Calculated properties

[r²SCAN] kesterite Cu2ZnSnSe4 (I-4), Ga substituting for Sn, 1 in 4: cell length a = 5.655 Å, c = 11.37 Å, doped-site bond distance d_avg, averaged over the 4 nearest neighbours = 2.440 Å, lattice volume change on a per-atom basis = -1.686 %
[r²SCAN] Nb2CN (Imm2), (100) surface, 4.5 Å film: work function = 3.94 eV
[GW (G0W0 from r2SCAN)] ZrGe5N8 (I-4): calculated largest gap near EF = 2.810 eV, calculated E_LUMO − E_HOMO = 2.810 eV
[r²SCAN] Sr₃Cu₄Al₂ (C2/m): cell length a = 11.28 Å, unit-cell edge length b = 4.325 Å, c = 8.594 Å, calculated density = 4.625 g cm⁻³, mean NN distance = 2.717 Å, cell angle beta (conventional cell) = 102.1 degrees
[HSE] CrZn₄, thin film exposing the (110) face, approximately 13 Å thick, {210} in cubic notation: work function = 3.94 eV
[HSE] Cd₄Zn₃S₅Te₂ (R3m): calculated largest gap near EF = 0.490 eV, calculated E_LUMO − E_HOMO = 0.490 eV
[HSE] Rb₃TaSe₂Po₂(110) surface (Fmm2), 17.0 Å thick layer: calculated Eg = 2.23 eV
[LDA] ZrGaSe (P4/nmm), I substituting for Se, 1 in 8 (remark: doubtful: it includes the strain energy of another functional's geometry): substitutional energy = 1.06 eV
[LAK] SrCaMg₄Ag₂ (Pmm2): DOS within ~0.4 eV of EF = 0.561 states/eV per atom
[HSE] Zr₃RhCu₂Al₃ (P31m): DOS within ~0.4 eV of EF = 0.602 states/eV per atom
[r²SCAN] La2AsSe (I41/amd), neutral Se vacancy, 32-atom cell: DOS within ~0.4 eV of EF = 0.461 states/eV per atom
[r²SCAN] Sc₃S₄ (I4/mmm), V_Sc⁰ defect (site 2 of 2), supercell of 35 atoms, under scandium-rich conditions: formation energy E_f = 3.21 eV
[HSE] TaCu₂Zn₃ (P4/mmm) (remark: doubtful: it includes the strain energy of another functional's geometry): formation energy from the elements = -0.07 eV atom⁻¹
[r²SCAN] Mg2GeO4 (Fddd), neutral Mg vacancy, 28-atom cell, from the pure elements: formation energy E_f = 9.28 eV
[GGA-PBEsol] Pt₅Pd₂Zn (Pbam), Fe_Pd defect, 1 in every 8 substituted: substitutional energy = -0.45 eV
[OFR2] Co₆GaAl₅(010) surface (Cmmm), 12.0 Å thick layer: calculated Eg = 0.00 eV
[r2SCAN+SOC] B2 PdCu (Pm-3m), Si substituting for Cu, 12.5% Si: DOS within ~0.4 eV of EF = 0.279 states/eV per atom
[HISS] LaRuGe (P4/nmm): calculated Eg = 0.00 eV
[optB88-vdW] Ta₄C₂SbAs (P-6m2): DOS within ~0.4 eV of EF = 0.374 states/eV per atom
[HSE] BaIrNiCu (R3m), (11-20) surface, 4.2 Å film: calculated Eg = 0.00 eV
[r²SCAN] Y₃IrNi₂Al₃(10-10) surface (P-62m), 6.0 Å thick layer: E_surf = 1.52 J m-2
[HSE] MgCd₃Hg₂S₆ (Cm), Al_Hg defect (site 1 of 2), 1 in every 6 substituted: calculated largest gap near EF = 1.684 eV, calculated E_LUMO − E_HOMO = 0.000 eV
[HSE] Ba4Zn6TlGaSn8 (I-42m): formation energy from the elements = -0.43 eV atom⁻¹
[GGA-PBEsol] B₃P₂As (P3m1): cell length a = 3.258 Å, c = 7.982 Å
[GGA-PBEsol] TiCo₂Al₂ (I4mm): mean atomic volume = 12.5 Å^3/atom
[SevenNet-l3i5 (machine-learned potential)] Ga₄AlP₂As₃ (P1), V_Ga⁰ defect (site 3 of 4), 30-atom cell, chemical potentials of the pure elements: formation energy E_f = 2.73 eV
[vdW-DF3-opt1] PtAg₃ (Pm-3m): DOS within ~0.4 eV of EF = 0.344 states/eV per atom
[LDA] LaPb (I41/amd), (001) surface, 11.0 Å film: DOS within ~0.2 eV of EF = 0.917 states/eV per atom
[GGA-PBEsol] PtCu₆(10-11) surface (R-3m), 3.5 Å thick layer (remark: doubtful): DOS within ~0.2 eV of EF = 0.269 states/eV per atom
[r2SCAN+D3(BJ)] Mo₂V₂S₅Se₃ (Pm), Nb_V defect (next to 1 S and 5 Se), 1 in every 4 substituted: DOS within ~0.4 eV of EF = 0.494 states/eV per atom
[HSE] Ba₅Mg₄In₄ (C2/m): DOS within ~0.4 eV of EF = 0.704 states/eV per atom
[WC] BaAgVTe₃(100) surface (P2₁/m), 7.8 Å thick layer: magnetization M = 0.34 μB/atom